First-principles data

| crystal | space group | case | method | remark | result | measured |
|---|---|---|---|---|---|---|
| Mg2AsH | R-3m | - | SCAN | - | atomic volume 21.6 A^3/atom | - |
| Ba2OsBiO6 | R-3 | [1-100] axis strained uniaxially by -1.5% | HSE06 | not the ground state; doubtful: the cells may differ in a second way, such as a distortion that only some of them made, so their differences needn't come from the stated change | ⟨ε⊥⟩ 0.680 % | - |
| MoPt2-type VPt2 | Immm | - | WC | - | lowest zone-center optical phonon frequency (negative if imaginary) 111.1 cm^-1 | - |
| ZrReS2Te2 | P3m1 | - | LDA | - | atomic volume 22.3 A^3/atom | - |
| Rb2CaThSe4 | P2/m | - | PBEsol | - | static εr 11.0 | - |
| PtGe2 | Pnnm | [001] axis strained uniaxially by +3.6% | r²SCAN | - | electronic density of states near the Fermi level (within about 0.2 eV) 0.419 states/eV per atom; strain-induced change in total energy 3.640 meV per atom; axial stress under uniaxial loading (tensile positive) 1.547 GPa | - |
| Cd2YSnN | P4/mmm | - | PBEsol | without LO-TO splitting | ω_max(Γ) 351 cm^-1 | - |
| Zn2SnSiAs4 | I-4 | - | HSE06 | - | ρ 5.090 g cm⁻³; mean NN distance 2.429 angstrom; lattice parameter a 5.755 angstrom; c lattice constant 11.37 angstrom; average distance from Zn to its 4 nearest neighbors 2.481 angstrom | - |
| InB3N4 | Cm | +1% biaxial strain parallel to (001) | r²SCAN | - | strain-induced change in total energy 2.695 meV per atom; average in-plane stress (tensile positive) 5.281 GPa | - |
| Cu2CdSiS4 | Pc | - | PET-OMat-S (machine-learned potential) | - | formation energy -0.51 eV per atom | - |
| Cu6In2N | Fm-3m | - | r²SCAN | - | atomic volume 13.3 A^3/atom | - |
| BaSrCa2P2O | I4mm | - | HSE06 | - | formation energy -1.78 eV per atom | - |
| In3Se2S2 | C2/m | - | HSEsol | - | calculated bandgap 0.00 eV | - |
| PbNb2O6 | C2/m | - | r²SCAN | - | arithmetic mean of the Voigt and Reuss shear moduli 44.73 GPa; Young's modulus (Voigt–Reuss–Hill average) 116.3 GPa; Voigt-Reuss-Hill Poisson ratio ν_VRH 0.301; polycrystalline longitudinal elastic wave velocity vl 5.084 km s⁻¹; S-wave velocity of the polycrystalline material 2.714 km s⁻¹ | PbNb2O6 (Amm2): longitudinal speed of sound = 3300 m/s (piezoelectric transducer ceramic); PbNb2O6 (phase not stated): Young's modulus = 34 GPa (ceramic) |
| LaTaSi | P4/nmm | same cell size and shape as LaZrSi | HSE06 | - | calculated bandgap 0.00 eV | - |
| Ta4FeCo | I422 | - | r²SCAN | without LO-TO splitting | ω_max(Γ) 304 cm^-1 | - |